Calculated properties

N diffusion along the coincidence interface of Mo(001) with TiN(001), coincidence-site match of 8:9 surface cells, θ = 45°, TiN strain -0.7%, -0.7%
functional: DFT-PBEsol
remark: the same calculation in r2SCAN missed its lab check; an idealized interface
E_m of interstitial N along [010]: 1.32 eV
E_m of interstitial N along [-100]: 1.32 eV